1. Ti7AlLa4Ba4O21N3 (space group P1), gap: HSE06: r2SCAN with the gap of HSE06, with independent particles layer thickness d (OD = 3, λ = 193 nm) 93 nm, index of refraction of the film at 193 nm 2.20, optical constant k of the film at 193 nm 1.13
2. thallium copper oxide TlCu3O2 (space group P-3m1), temperature: 300: Boltzmann equation in PET-MAD, on a structure that the potential relaxed and DFT didn't mean relative phonon linewidth at room temperature (BTE, machine-learning potential) 12.79 %
3. Ti4Hg2LaNaO12 (space group Imm2): r2SCANh, of the electrons alone, at long wavelengths birefringence magnitude 0.053, n 2.415
4. NaPrSnSe3 (space group Imm2), (310) surface: r2SCAN+rVV10 E_surf 0.45 J m-2
5. scandium monoselenide (ScSe) (space group P63/mmc): DFT-PBEsol crystallographic density D_x 5.18 g/cm3, energy relative to competing phases 32 meV/atom, DOS(E_F) 0.69 per eV per atom
6. Bi2Sn2Pt2Ir3Hf4ScTe (space group Imm2), gap: HSE06, wavelength: 365, period: 100, width: 30, height: 135: Meep, on r2SCAN with the gap of HSE06 extinction ratio of the wire grid at 365 nm 58.8 dB, WGP transmittance at 365 nm 61 %
7. Pd-Ag-Hg compound Pd2AgHg (space group I4/mmm), (3 0 1) slab: DFT-PBEsol workfunction 4.71 eV
8. Mg4CrS5 (space group C2/m): DFT-r2SCAN largest atomic magnetic moment 3.44 μB, saturation magnetic polarisation J_s 0.00 T, ferromagnetic stabilization energy relative to the lowest competing magnetic order -16 meV per magnetic atom
9. MgNiO2 (space group P4/mmm), temperature: 300: r2SCAN+U four-phonon scattering fraction for heat-carrying modes at room temperature from the Boltzmann transport equation with r2SCAN+U 7.0 %, Λ_50 (r2SCAN+U phonon BTE, 300 K) 293.6 nm
10. Ca7Rh (space group R-3m), no spin: DFT-r2SCAN V/N 38.7 Å³/atom
11. Ru2Ba5KH13O (space group P4/m): DFT-r2SCAN V/N 14.8 Å³/atom
12. potassium thallium phosphide K2TlP7 (space group Cc), (2 2 -1) slab: r2SCAN+rVV10 E_surf 0.26 J m-2
13. Y7O6F9 (space group P2/c), NM calculation: DFT-r2SCAN computed band-gap energy 5.50 eV
14. Ti2Ge2N5 (space group P-3m1): DFT-r2SCAN V/N 11.0 Å³/atom
15. nickel beryllium silicide Ni2Be6Si (space group I41/amd), (1 0 3) slab, NM calculation: DFT-r2SCAN E_surf 2.08 J m-2
16. HfGe2O6 (space group P42/mnm): G0W0@r2SCAN (with r2SCAN's spin-orbit coupling added) computed G0W0+SOC direct band gap 5.03 eV, computed G0W0+SOC direct–fundamental gap difference 0.00 eV
17. KSrI3 (space group R3c): DFT-r2SCAN bulk modulus B_0 15 GPa
18. barium hafnium zirconium oxide Ba2HfZrO6 (space group Fm-3m): r2SCAN, quasi-harmonic to first order mean linear thermal expansion coefficient at room temperature from r2SCAN 5.9 10⁻⁶/K, r²SCAN mean coefficient of linear thermal expansion (CLTE) between 300 and 1000 K 6.8 10⁻⁶/K, r2SCAN Grüneisen parameter γ at room temperature 1.25, constant-volume thermal pressure coefficient at room temperature from the r2SCAN functional 2.93 MPa/K
19. zirconium niobium nitride Zr6NbN8 (space group Fm-3m): DFT-PBEsol net magnetization 0.00 μ_B/atom
20. ruthenium tetraphosphide (RuP4) (space group P41212), (1 1 2) slab: DFT-r2SCAN IP 5.19 eV
21. hafnium molybdenum oxide Hf5Mo3O (space group P4/mmm), (1 1 3) slab: DFT-PBEsol E_surf 2.38 J m-2
22. Ir2WO6 (space group P42/mnm): HSE06, intrinsic part, bands filled at 300 K spin Hall conductivity (HSE06) 24 ħ/e S/cm, σ_SH (HSE06, spin ∥ spin current) 0 ħ/e S/cm
23. copper tantalum telluride (Cu3TaTe4) (space group Fmm2): Boltzmann equation in r2SCAN ratio of coherence conductivity κ_c to total lattice thermal conductivity κ_L at room temperature (BTE with the r2SCAN functional) 2.41 %, κ_L,max/κ_L,min at room temperature (r2SCAN, BTE) 1.69, r2SCAN BTE phonon thermal conductivity κ_ph in the direction of poorest heat conduction at room temperature 1.62 W m⁻¹ K⁻¹, mean relative phonon linewidth at room temperature (BTE, r2SCAN) 2.55 %, average κ_L at room temperature (BTE, r2SCAN) 2.33 W m⁻¹ K⁻¹
24. η-Sn4Au (space group Ccce): Eliashberg theory (on r2SCAN's linear response, with PBEsol's spin-orbit correction) r2SCAN superconducting coherence length in the clean limit, including any spin-orbit correction 194 nm, product λ⟨ω²⟩ of EPC constant and mean square phonon frequency 66 meV², logarithmic average phonon frequency ω_log in r2SCAN, including any spin-orbit correction 7.1 meV